Computed values

compound, symmetry, system, theory, result, observed
NiCoSrBaO5, "Pmmm, orthorhombic", -, DFT-r2SCAN, density of states within about 0.2 eV of the Fermi level 0.644 states/eV per atom; spin polarisation near the Fermi level -85.67 %; largest spin moment on one atom 2.677 μB, -
In2CdGeO6, "P-6m2, hexagonal", at a pressure of 16 GPa, DFT-PBE, density of states within about 0.2 eV of the Fermi level 0.085 states/eV per atom, -
tungsten vanadium oxide (WVO4), "Cmmm, orthorhombic", -2.4% [100] uniaxial strain, DFT-PBE, "density of states within about 0.2 eV of the Fermi level 0.466 states/eV per atom; spin polarisation near the Fermi level 67.26 %; largest spin moment on one atom 1.692 μB; energy relative to the unstrained cell 10.32 meV/atom; uniaxial stress, positive in tension -12.30 GPa", -
L12 SnPt3, "Pm-3m, cubic", -, DFT-r2SCAN, density of states within about 0.2 eV of the Fermi level 0.281 states/eV per atom; mean Fermi velocity 3.243 10⁵ m/s; melting point 1254 K, melting point 1365 °C (incongruent)
Mg2Co3Ni3C2, P-4m2, -3% biaxial strain in the (001) plane, DFT (LDA), "density of states within about 0.2 eV of the Fermi level 0.480 states/eV per atom; energy relative to the unstrained cell 30.13 meV/atom; mean in-plane stress, positive in tension -16.71 GPa", -
intermetallic ThNi2, "P6/mmm, hexagonal", -, DFT (LDA), density of states within about 0.2 eV of the Fermi level 1.065 states/eV per atom; mean Fermi velocity 3.015 10⁵ m/s, -
TaSi2C2Sn, Imm2, -, optB88-vdW, density of states within about 0.2 eV of the Fermi level 0.406 states/eV per atom, -
V2GaN, P63/mmc, -2% uniaxial strain along [0001], AM05, density of states within about 0.2 eV of the Fermi level 0.739 states/eV per atom, -
intermetallic NiCu2Al2, "R3m, rhombohedral", at the lattice parameters of AgCu2Al2, DFT-PBEsol, "density of states within about 0.2 eV of the Fermi level 0.513 states/eV per atom; Drude plasma energy (mean over directions) 5.595 eV; Drude plasma energy (in the basal plane) 5.681 eV; Drude plasma energy (along c) 5.418 eV; resistivity times mean free path, ρλ (mean over directions) 9.900 10⁻¹⁶ Ω m²; resistivity times mean free path, ρλ (in the basal plane) 8.877 10⁻¹⁶ Ω m²", -
HfBrCl, "P4/nmm, tetragonal", -, DFT-PBE, density of states within about 0.2 eV of the Fermi level 1.236 states/eV per atom, -
titanium tantalum nickel silicide (TiTaNi2Si4), "P2/m, monoclinic", -, DFT-PBE, density of states within about 0.2 eV of the Fermi level 0.523 states/eV per atom, -
indium antimonide, "Pmmn, orthorhombic", -2% [010] uniaxial strain, rSCAN, density of states within about 0.2 eV of the Fermi level 0.406 states/eV per atom; mean Fermi velocity 11.18 10⁵ m/s, -